| Formula | Symmetry | System | Theory | Remark | Result |
|---|---|---|---|---|---|
| MgAg3 | - | (0001) film, about 7 Å thick, with Zn for the outermost Ag | PBEsol | doubtful | density of states within about 0.2 eV of the Fermi level 0.441 states/eV per atom |
| AuBaMg<sub>2</sub> | No. 63 | - | BEEF-vdW | doubtful: it includes the strain energy of another functional's geometry | formation energy -0.44 eV/atom |
| Br<sub>6</sub>LaNaSr | No. 143 | neutral Na self-interstitial (Na<sub>i</sub>), supercell size: 27 atoms, reference: pure elements | PBEsol+D3 | doubtful: it includes the strain energy of another functional's geometry | formation energy -0.10 eV |
| AlMn<sub>8</sub>Ti<sub>3</sub> | No. 156 | Zr-for-Ti substitution (Zr<sub>Ti</sub>) (next to 3 Al, 12 Mn and 1 Ti), 1 in every 9 substituted | r2SCAN+SOC | doubtful: it includes the strain energy of another functional's geometry | substitution energy 0.41 eV |